Within r2SCAN+rVV10, one N2 molecule in hydrogenated amorphous silicon nitride (SiN:H) with 20% H (modelled as Si44N62H26) (at one cell's bottleneck, in a ring of 6 Si and 6 N atoms, centred 1.52 Å from the nearest atom of the undisturbed glass, closest contact N to H 2.03 Å, at the transition state) (remark: the glass is a bond-switching model; for the intact gas, which may also react with the glass) is found to have a highest harmonic normal-mode frequency of the gas species with the glass network fixed of 2410 1/cm, a harmonic vibrational frequency of the guest's 2nd highest mode with the glass atoms frozen of 400 1/cm, a guest harm. vib. freq. (3rd highest, glass fixed) of 340 1/cm, a harmonic wavenumber ν̃ of the 4th highest guest mode in a rigid glass matrix of 330 1/cm and a harmonic wavenumber ν̃ of the 5th highest guest mode in a rigid glass matrix of 230 1/cm.
Within vdW-DF2, C₂H₂/Ru(0001), clean surface (adsorbed without dissociation, 0.99/nm²) (remark: the same calculation in r2SCAN+rVV10 missed its lab check) is found to have an adsorption energy (negative if bound) of -1.81 eV.
Within r2SCAN+SOC + Boltzmann transport with a constant mean free path, Ga₃Au₆Sr₂ [#167] (r²SCAN geometry) (remark: the same calculation in r2SCAN missed its lab check) is found to have an ordinary RH (B ∥ a, B → 0, 295 K) of -12.4 ×10⁻¹⁰ m³/C, a low-field ordinary RH (295 K, H ∥ c) of -2.41 ×10⁻¹⁰ m³/C and an orientationally averaged weak-field ordinary Hall coefficient at 295 K of -9.09 ×10⁻¹⁰ m³/C.
The band of the antisymmetric Mo-O stretch of O bonded to In and Mo (2 modes per cell) at the reacting site after the step O-H* + MoO2Cl2 → O-MoO2Cl* + HCl on hydroxylated bixbyite In2O3(111), with 3.4 bridging OH per nm² (1.8 nm² cell) was studied in rev-vdW-DF2 (remark: not checked against measurements; the product may have lower forms), where its surface-normal component of the infrared intensity per cell equals 5.8 km/mol.
A Zn atom (with a share of the trapped electrons; neighbours O at 1.90, 2.03 and 2.14 Å; nearest metal In at 2.45 Å; 2.64 Å from the defect) at interstitial H (charge -1; as a hydroxyl; nearest metals Ga at 2.5 Å, Zn at 2.6 Å, Zn at 2.6 Å, In at 2.6 Å and Zn at 2.7 Å) in a-In–Ga–Zn–O with cation ratio In:Ga:Zn = 1:1:4 was studied in r2SCAN ΔSCF (remark: not checked against measurements; a learned potential made the glass; it may ionize in a larger cell; metals trap two of the electrons, and in HSE06 such forms are almost never as stable as charge +1; without the cell's charged background, about 0.2 eV higher per unit of positive charge), where its ΔBE(Zn 2p) relative to the Zn mean in the defect-free film equals -0.01 eV.
gaseous Ta(allyl)Cl4 (name: (allyl)tetrachlorotantalum) was studied in binary-encounter-Bethe (BEB) theory on Hartree-Fock orbitals with an ωB97M-V threshold (remark: not checked against measurements; Hartree-Fock's electronic state may differ from DFT's), where its total cross section for ionization by electron impact at 70 eV equals 22.6 Å², its total cross section for ionization by electron impact at 100 eV equals 21.9 Å², its total cross section for ionization by electron impact at 200 eV equals 17.2 Å², its total cross section for ionization by electron impact at 500 eV equals 10.0 Å² and its total cross section for ionization by electron impact at 1000 eV equals 6.04 Å².
Within transition-state theory on HSE06-D3(BJ)//r2SCAN+rVV10, the reaction Cl* + H* → HCl(g) (recombinative desorption) at the two atoms of one dimer (Si-Cl and Si-H) on otherwise H-covered Si(001)-2×1, with one As atom in the nearest like top site that isn't bonded to the site (no H on As, 2.36 nm² cell) (remark: r2SCAN+rVV10 missed its lab check on barriers; the products lie above the transition state; the saddle may be that of another motion) is found to have a log10[k(400 °C)/s⁻¹] of -5.6, a log10[k(600 °C)/s⁻¹] of -0.9, a log10[k(800 °C)/s⁻¹] of 2.0 and a log10[k(1000 °C)/s⁻¹] of 4.1.
An O atom (bonded to 3 Zn at 1.88 to 1.91 Å) in a-In–Ga–Zn–O with cation ratio In:Ga:Zn = 1:1:2 (defect-free, melt-quenched sample 2) was studied in r2SCAN (remark: such values missed their lab check; a learned potential made the glass), where its ¹⁷O NMR quadrupolar coupling parameter C_Q equals 4.76 MHz and its quadrupole asymmetry parameter η equals 0.02.
Within ωB97M-V/C-PCM//B3LYP-D4 with no outer waters and a literature proton hydration energy, the acid dissociation [MnF₂(H₂O)₄] ⇌ [MnF₂(OH)(H₂O)]⁻ + H⁺ + 2 H₂O in water (remark: the same calculation in ωB97M-V/SMD missed its lab check) is found to have a dissociation constant (pKa, 25 °C) of 12.1.
Within r2SCAN, a Ga atom (bonded to 4 O; 3.52 Å from the defect) at an O vacancy (charge 0; the missing O was bonded to 2 Ga and 1 Zn; nearest metals Ga at 1.5 Å, Ga at 1.6 Å, Zn at 2.1 Å, Zn at 3.4 Å and Ga at 3.5 Å) in a-In–Ga–Zn–O with cation ratio In:Ga:Zn = 1:2:1 (remark: not checked against measurements; a learned potential made the glass; with the core hole its sign may differ) is found to have an initial-state contribution to the Ga 1s binding energy shift from the average over Ga atoms in the defect-free film of -0.22 eV and a Ga 1s BE shift (initial state only, same atom, defective minus pristine) of 0.07 eV.
Within r2SCAN, a Vac_Zn center in ZnO (total spin moment of 3 μB in the +1 charge state and 2 μB in the 0 charge state) (remark: one charge would lose its carrier to a band; depends on the cell's size; from an extrapolated curve; such barriers missed their lab check, and real ones can be far lower) is found to have a classical electron-capture energy barrier from the crossing of the configuration-coordinate curves, initial charge +1 of 1.60 eV.
Within r2SCAN+rVV10 with HSE06 band edges, interstitial Ti in AlSb [F-43m] (remark: a lower state may be missing; a charge may not be stable; such peaks were too low in GaN) is found to have a free-to-bound emission peak (radiative electron capture, initial q = +2) of 1.43 eV.
the gas-phase reaction Ti(vinyl)(NMe2)3 → TiH(NMe2)3 + C2H2 was studied in PBE0-D3(BJ), where its imaginary frequency of the transition state (absolute value) equals 207 1/cm, its transition-state C-H bond length (bond being broken) equals 1.960 angstrom, its transition-state Ti-C bond length (bond being broken) equals 2.426 angstrom and its Ti···H separation in the TS structure for the nascent bond equals 1.736 angstrom.
The (B_Si–Hᵢ) defect complex in α-quartz SiO₂ (charge +1, spin 1/2, about C1 symmetry, nucleus: Si with 4 O at 1.59 to 1.71 Å, 1.71 Å from the atom with the most spin) was studied in HSE06 (remark: HSE06, which gave the structure, may spread the hole too far; the isotropic part lacks core polarization), where its isotropic part of the ²⁹Si hyperfine tensor equals 20.2 MHz and its ²⁹Si dipolar hyperfine coupling T (A∥ = a_iso + 2T) equals -0.51 MHz.
N on O's site in amorphous InGaZnO4 of low density (4.75 g/cm³) (at an O site originally bonded to Ga at 1.83 Å, In at 2.10 Å, In at 2.21 Å) was studied in DD-PBE0 (remark: a learned potential made the glass; not checked against measurements, and a related check on crystals missed; a single hole may be bound too weakly; one site in one model), where its (+1/0) thermodynamic transition level below the conduction band edge equals 2.51 eV, its (0/-1) thermodynamic transition level below the conduction band edge equals 1.09 eV, its (+1/0) thermodynamic transition level above the valence band edge equals 1.61 eV and its (0/-1) thermodynamic transition level above the valence band edge equals 3.03 eV.
Within PBE0-D3(BJ) on r2SCAN+rVV10 geometries, the reaction P-O + H2 → P-H + H-O of one molecule with one P-O bond in phosphosilicate glass (PSG) with P:Si = 1:8 (Si₃₂P₄O₇₄ model) (for one representative 1.59 Å P–O bond, attacked P coordinated by 4 O, leaving O by 2 P, P–O–P angle 133°) (remark: barely checked against measurements; the glass is a bond-switching model; probably about 0.2 eV too low, to judge by coupled cluster on molecules; the highest of 2 saddles; the H passes by way of another atom; a higher saddle may lie on the way) is found to have a TS energy (relative to the isolated molecule and bare glass) of 2.35 eV and an activation energy relative to the molecule's lowest-energy state next to the bond of 2.45 eV.